crystal, symmetry, functional, remark, offset of the lowest direct bandgap above the fundamental bandgap in one-shot GW before excitonic corrections [eV]
Er(OH)Se, P2₁/m, G0W0 from r²SCAN, 4f levels left out, 0.71